Simulation summary

[hybrid DFT (HSE06)] Zn4SeS3 (space group P-43m), interstitial N, an ordered alloy (remark: a lower state may be missing; this method missed its lab check on levels): zero phonon line (electron capture at charge +1) = 2.09 eV, relaxation energy (electron capture at charge +1) = 0.67 eV, mean phonon energy (electron capture at charge +1) = 69 meV, classical barrier to nonradiative capture (electron capture at charge +1) = 0.75 eV, emission peak if radiative (electron capture at charge +1) = 1.42 eV, emission width at 300 K (electron capture at charge +1) = 0.54 eV
[DD-RSH-CAM] MgZnSe₂ (space group P4̄m2), nitrogen dopant on a selenium site (NSe), atomically ordered alloy (remark: a lower state may be missing; this method missed its lab check on levels): zero phonon line (electron capture at charge 0) = 2.80 eV, relaxation energy (electron capture at charge 0) = 2.23 eV, mean phonon energy (electron capture at charge 0) = 17 meV, lower bound on the Huang Rhys factor (electron capture at charge 0) = 130.2, classical barrier to nonradiative capture (electron capture at charge 0) = 0.04 eV
[hybrid DFT (HSE06)] zircon (ZrSiO₄), iridium dopant on a silicon site (IrSi): zero phonon line (hole capture at charge -1) = 3.75 eV, relaxation energy (hole capture at charge -1) = 0.82 eV, mean phonon energy (hole capture at charge -1) = 84 meV, lower bound on the Huang Rhys factor (hole capture at charge -1) = 9.7, classical barrier to nonradiative capture (hole capture at charge -1) = 2.64 eV, emission peak if radiative (hole capture at charge -1) = 2.93 eV
[r2SCAN with HSE06 band edges] YAl₃N₄ (space group Cm), potassium dopant on an yttrium site (KY), atomically ordered alloy: zero phonon line (hole capture at charge -2) = 1.99 eV, relaxation energy (hole capture at charge -2) = 0.53 eV, classical barrier to nonradiative capture (hole capture at charge -2) = 0.99 eV
[r2SCAN+rVV10 with HSE06 band edges] Al4Sb3As (space group P-43m), Ba on Al's site, an ordered alloy (remark: this method missed its lab check on levels): zero phonon line (electron capture at charge 0) = 0.76 eV, relaxation energy (electron capture at charge 0) = 0.17 eV, mean phonon energy (electron capture at charge 0) = 20 meV, classical barrier to nonradiative capture (electron capture at charge 0) = 0.53 eV, emission width at 300 K (electron capture at charge 0) = 0.22 eV
[DD-RSH-CAM] MgZn7Se8 (space group F-43m), K on Zn's site, an ordered alloy, on the 4b site with 4 Se neighbours at a mean 2.47 Å (remark: a lower state may be missing; this method missed its lab check on levels): zero phonon line (electron capture at charge 0) = 2.36 eV, relaxation energy (electron capture at charge 0) = 0.26 eV, mean phonon energy (electron capture at charge 0) = 19 meV, lower bound on the Huang Rhys factor (electron capture at charge 0) = 13.2, classical barrier to nonradiative capture (electron capture at charge 0) = 4.30 eV, emission peak if radiative (electron capture at charge 0) = 2.10 eV